DFT results

compound  space group  system  method  remark  result
Al-substituted Si3Ge (P-4m2, 2.08% of Si atoms replaced, dopant density 7.5×10²⁰ cm⁻³)  -  ordered alloy, periodic array of neutral dopants, site beside 2 Si and 2 Ge, at the undoped r2SCAN lattice, site symmetry mm2, no spin-orbit coupling  TASK on r2SCAN geometries  the same calculation in HSE06 missed its lab check; another form is close in energy, and other methods may prefer it  m*_opt along c (rigid-band model of the undoped host at the same hole density) 0.314 m_0; optical effective mass in the plane normal to c of the pure host with the Fermi level rigidly shifted to give the same hole density 0.315 m_0
HfSiO4  I4_1/amd  P incorporated on the Si sublattice (P_Si), most stable geometry for each charge state  HSE06 hybrid DFT  not checked against measurements  formation enthalpy change ΔH_f of the defect (q = +1, E_F = E_VBM) at -1.5% hydrostatic volumetric strain -36 meV; formation enthalpy change ΔH_f of the defect (q = +1, E_F = E_VBM) at +1.5% hydrostatic volumetric strain 35 meV; strain-induced shift in formation energy under -2% in-plane biaxial strain on (001), q = +1, E_F = E_VBM -9 meV; strain-induced shift in formation energy under +2% in-plane biaxial strain on (001), q = +1, E_F = E_VBM -17 meV; strain-induced shift in formation energy for the lowest-energy defect orientation, uniaxial stress along [100], -1% strain, q = +1, E_F = E_VBM 1 meV; strain-induced shift in formation energy for the lowest-energy defect orientation, uniaxial stress along [100], +1% strain, q = +1, E_F = E_VBM -3 meV
InGaZnO4  P2/m  vacancy–H complex (Va_Zn–H_i), Ga and Zn ordered in rows, charge -1, Cs symmetry, local vibrational mode: the 2nd highest of 3, a bend or wag of H across its bond to O  PBEsol at r2SCAN's lattice  -  harmonic wavenumber 776 cm^-1
reaction (COF)2(g) + e⁻ → CFCFO⁺(g) + O⁻(g) + e⁻  -  parent molecule: oxalyl fluoride  r2SCAN-D4//ωB97X-D3(BJ)  not checked against measurements  thermodynamic energy threshold E_thr at 0 K 16.37 eV
Si–Sn oxidation by H2O2(aq) in SiGeSn modeled as the Si(OH)3-SnH3 cluster  -  3 additional explicit water molecules, 1 M etchant, stepwise oxidation, alternative to the lowest pathway found  PBE0-D3(BJ)/SMD//B3LYP-D4  this method missed its lab check  ΔG‡(25 °C, largest rise from reactants or any earlier minimum) 77.8 kJ/mol
bare Cu(111) surface  -  reacted InMe3 (split into CH3In (on Cu) and 2 × CH3 (on Cu)), surface coverage 1.14 nm⁻²  r2SCAN on r2SCAN+rVV10 geometries  other products may be lower  work function Φ of the adsorbate/substrate system 3.85 eV
amorphous In-Ga oxide (In:Ga = 1:5)  -  O atom (bonded to 3 Ga; 3.28 Å from the defect) at an O vacancy holding two H (charge 0; as two H on metals; the missing O was bonded to 3 Ga; nearest metals Ga at 2.0 Å, Ga at 2.0 Å, Ga at 2.5 Å, Ga at 3.2 Å and Ga at 3.6 Å)  r2SCAN meta-GGA  not checked against measurements; a learned potential made the glass; with the core hole its sign may differ  initial-state O 1s core-level binding energy shift relative to the O average in the defect-free film -0.15 eV; initial-state oxygen 1s core-electron binding energy minus that of the same atom without the defect -0.03 eV
grain boundary diffusion of Ga along the Σ5 (210)[001] symmetric tilt grain boundary in fcc Al  -  -  RPBE  the same calculation in r2SCAN missed its lab check; may depend on the cell's width  activation energy difference relative to bulk diffusion, along the easiest direction -0.63 eV; effective boundary activation energy with segregation, Q_gb + E_seg, minus the bulk activation energy (lowest-Q direction) -0.82 eV
gas-phase reaction AsH2(NMe2) → AsH + HNMe2  -  -  transition-state theory on CCSD(T)//PBE0-D3(BJ)  not checked against measurements; the products need a change of spin  log10 of the high-pressure-limit rate constant in s⁻¹ at 200 °C -6.1; log10 of the high-pressure-limit rate constant in s⁻¹ at 300 °C -2.7; log10 of the high-pressure-limit rate constant in s⁻¹ at 400 °C -0.3
Ta on pristine free-standing 1L h-BN (single atom)  -  -  rev-vdW-DF2 on r2SCAN+rVV10 geometries  not checked against measurements; assumes that the spin changes freely  through-sheet diffusion barrier from where the atom lands 3.43 eV
bare TiN(100) slab  -  MoCl5 adsorbed on a full inhibitor layer of acetylacetone (enol) (bound by Hacac → C5H7O2* + ½ H2; 3.4 per nm²), 1.78 nm² supercell  transition-state theory on r2SCAN+rVV10  not checked against measurements; each molecule is taken to wait as the bound ion; the adsorbed precursor is ionized, so this holds only at about one per cell; with estimated vibrations  activation energy for molecular desorption from the Arrhenius equation at 400 °C 2.30 eV; log10 of the prefactor of molecular desorption in s⁻¹ at 400 °C 16.8; base-10 logarithm of the rate constant for desorption of the intact molecule in s⁻¹ at 250 °C -5.3; base-10 logarithm of the rate constant for desorption of the intact molecule in s⁻¹ at 400 °C -0.4; base-10 logarithm of the rate constant for desorption of the intact molecule in s⁻¹ at 550 °C 2.7
amorphous Ru50Zr50 with one added Ir atom  -  initial guess: largest voids, structure relaxed, mean across sites  PBEsol on r2SCAN geometries  the same calculation in r2SCAN missed its lab check; a learned potential made the glass; single hops understate the barrier to diffusion  lowest single-hop migration barrier 1.22 eV
regular Al-O bond near the interface of Al2O3 on As-terminated In0.5Ga0.5As(001)  -  1.0 Å into the amorphous Al2O3 from interface 1, the upper As-terminated (001) face of In0.5Ga0.5As against Al2O3, total charge 0, reaction: Al-O + H2 → Al-H + H-O  HSE06 hybrid DFT  one path at one site in one model; the bonds that change differ from those named; not checked against measurements  energy of the reaction-path starting point relative to the neutral site and H2 at infinite separation 0.17 eV; E_TS − E(site⁰) − E(H2, gas) 2.25 eV; relative energy of the final state (zero: separated neutral site and H2 gas molecule) 2.02 eV
CH2CO* → CH2* + CO* on Ru(10-11)  -  -  RPBE//rev-vdW-DF2  not checked against measurements  surface reaction energy ΔE, each adsorbate in its own cell -0.65 eV
the gas-phase dissociation SnHCl2 → SnHCl + Cl  -  -  CCSD(T)//ωB97X-D3(BJ)  not checked against measurements  bond dissociation energy at 0 K 2.38 eV
hexagonal SiC (4H, P6₃mc) with 1.0×10²¹ P atoms/cm³ occupying 2.08% of the Si positions  -  periodically repeated neutral dopants, k site coordinated by 4 C, r2SCAN lattice constants of the pristine host, site symmetry 3m, no SOC  HSE06 on r2SCAN geometries  not checked against measurements; another form is close in energy, and other methods may prefer it  doping-induced shift of the lowest level of the split conduction band edge -0.106 eV; fraction of conduction-band-edge spectral weight in the lowest of the split levels 33 %; ΔE of the second-lowest split CBM level (doped minus undoped) -0.049 eV; spectral weight carried by the second-lowest level arising from the conduction-band-edge splitting 62 %
(La, Ta):ZrO2, antipolar orthorhombic Pbca, La/(all cations) = 12.5%, Ta/(all cations) = 12.5%  -  σ = 0, single SQS configuration, Zr24La4Ta4O64  r2SCAN+rVV10  -  Bader charge of La (average) 2.14 e; Bader charge of Zr (average) 2.69 e; Bader charge of Ta (average) 3.02 e; Bader charge of O (average) -1.33 e
the gas-phase ion-pair formation e⁻ + Hf(MeCp) → Hf⁺ + MeCp⁻ + e⁻  -  -  CCSD(T)//ωB97X-D3(BJ)  not checked against measurements; spin-contaminated; an atom's spin-orbit lowering may be too small  thermodynamic energy threshold E_thr at 0 K 9.12 eV
reaction Ir(Me-amd)* → Ir* + Me-amd* on Si-terminated IrSi(011) (axes b < a < c)  -  Me-amd: N,N'-dimethylacetamidinate  optB88-vdW//rev-vdW-DF2  this method puts whole depositions too far uphill  surface reaction energy ΔE, each adsorbate in its own cell 0.27 eV
InP:Cd (F-43m, N_Cd = 6.1×10²⁰ cm⁻³, 3.12% of In sites)  -  periodic impurity array (q = 0), undoped r2SCAN+rVV10 latt. params., w/o SOC  TASK on r2SCAN geometries  not checked against measurements  number of free holes contributed by each dopant atom 1
the gas-phase oxidative addition Ir(MeCp) + NH3 → IrH(MeCp)(NH2)  -  -  ωB97M-V//ωB97X-D3(BJ)  this method missed its lab check on transition metals' reaction enthalpies; strong spin-orbit coupling is left out  heat of reaction ΔH at 298 K -292.4 kJ/mol; molar Gibbs energy change on reaction at 100 °C and a pressure of 1 bar -228.7 kJ/mol; molar Gibbs energy change on reaction at 200 °C and a pressure of 1 bar -211.5 kJ/mol; molar Gibbs energy change on reaction at 300 °C and a pressure of 1 bar -194.4 kJ/mol; molar Gibbs energy change on reaction at 400 °C and a pressure of 1 bar -177.6 kJ/mol
amorphous In-Zn oxide (In:Zn = 1:2)  -  Zn atom (bonded to 4 O; 2.49 Å from the defect) at an O vacancy holding two H (charge 0; as two H on metals; the missing O was bonded to 2 In and 2 Zn; nearest metals Zn at 1.9 Å, In at 2.1 Å, In at 2.2 Å, Zn at 3.0 Å and Zn at 3.3 Å)  HSE06 on r2SCAN geometries  such values missed their lab check; a learned potential made the glass  C_Q(⁶⁷Zn) -22.9 MHz
hcp Hf (20-23)[1-210] symmetric tilt grain boundary  -  -  r2SCAN meta-GGA  not checked against measurements  ideal work of separation referenced to relaxed pristine surfaces 3.27 J/m²; single-crystal cleavage work parallel to the boundary planes 4.07 J/m²
amorphous MoO3 with 4.1 OH per nm² (a model of molybdenum's native oxide) versus amorphous SiO2 with 4.1 OH per nm²  -  initial uptake of Hf(NO3)4 with no inhibitor, precursor at 10 Pa  transition-state theory on ωB97M-V//r2SCAN+rVV10 (no better than guessing on published processes)  r2SCAN+rVV10 missed its lab check on sticking probabilities; first steps on ideal surfaces, not a film's selectivity; one patch of a glass that a learned potential made; the slab has a lower form; this approach missed its lab check on selectivity  log10 of the uptake rate ratio, surface-oxidized Mo versus SiO2, 250 °C -0.7; log10 of the uptake rate ratio, surface-oxidized Mo versus SiO2, 350 °C -0.4
alpha-Al2O3  -  Au incorporated on the Al sublattice (Au_Al), 1E20 defects/cc, defect charge +2, free-carrier scattering off  PBEsol (partly with r2SCAN force constants) + T-matrix and Boltzmann transport  the same calculation in r2SCAN missed its lab check on dopants that give free carriers; the defect's scattering is probably a little low  defect contribution to the mean phonon scattering rate at 2 THz 5.3 ns⁻¹; defect contribution to the mean phonon scattering rate at 3 THz 52 ns⁻¹; defect contribution to the mean phonon scattering rate at 4 THz 350 ns⁻¹; defect contribution to the mean phonon scattering rate at 6 THz 180 ns⁻¹; defect contribution to the mean phonon scattering rate at 8 THz 140 ns⁻¹; defect contribution to the mean phonon scattering rate at 12 THz 150 ns⁻¹
polar orthorhombic (Pca21) HfO2 with Ta on 12.5% of the cation sites and compensating vacancies on 3.12% of the cation sites  -  stress-free, one quasi-random Hf27Ta4O64 cell  r2SCAN meta-GGA  -  mean static dielectric constant at fixed strain 23.7; clamped static relative permittivity along a (long axis) 20.6; low-frequency dielectric constant along [010], clamped cell 26.4; static relative permittivity ε_r along the polar c-axis at constant strain 24.1
MeOH adsorbed on β-Si3N4(0001) with 6.0 F and 6.0 NH per nm²  -  non-dissociative adsorption, θ = 0.67 nm⁻²  r2SCAN+rVV10  -  surface deformation energy 0.06 eV; adsorbate strain energy (distortion/interaction analysis) 0.01 eV; interaction energy of the deformed adsorbate and surface -0.60 eV; nonlocal dispersion component of E_ads -0.17 eV; ΔZPE_ads 0.05 eV; highest adsorbate harmonic frequency 3787 cm^-1
polar Pca2₁ phase of Hf0.5Zr0.5O2 with 18.8 cat.% Fe and compensating vacancies on 4.69% of O sites  -  fully relaxed, one Hf13Zr13Fe6O61 special quasirandom structure (SQS), single-domain, x_1 along the long axis and x_3 along P, with P referenced to fluorite  HSE06 hybrid DFT  not checked against measurements; an electronic state is unsure  d33 -2.2 pm/V; d31 -3.3 pm/V; d32 -1.4 pm/V; d15 -3.0 pm/V; d24 9.5 pm/V; effective piezoelectric coefficient d33,f of a clamped film along c -3.45 pm/V
the aqueous equilibrium [TeO(OH)5]⁻ ⇌ [TeO2(OH)4]²⁻ + H⁺  -  -  ωB97M-V/C-PCM//B3LYP-D4 with no outer waters and a literature proton hydration energy  the same calculation in ωB97M-V/SMD missed its lab check  −log₁₀ K_a (T = 25 °C) 19.2
an isolated pair of neutral Al and Bi atoms  -  lowest electronic state found, head-on collision, by centre-of-mass energy  scalar-relativistic Hartree-Fock  not checked against measurements  turning-point distance for a collision energy of 300 eV 0.834 Å; turning-point distance for a collision energy of 1000 eV 0.585 Å; turning-point distance for a collision energy of 3000 eV 0.4047 Å
reaction Mo(C6H6)(CO)3(g) + e⁻ → Mo(C6H6)(CO)2(g) + CO⁺(g) + 2e⁻  -  -  B2GP-PLYP-D3(BJ)//ωB97X-D3(BJ)  not checked against measurements  thermodynamic energy threshold E_thr at 0 K 16.37 eV
dried a-SiO2 with strained, exposed Si sites and 1.4 free OH/nm²  -  MoCl5 adsorbed, 1.45 nm² supercell  r2SCAN+rVV10  one patch of a glass that a learned potential made; the slab has a lower form  change in surface dipole moment per simulation cell upon adsorption (positive when its positive end faces outward) 0.17 e Å; ΔZPE for adsorption 0.03 eV; harmonic adsorption entropy at 250 °C and 1 bar -197 J/(mol K)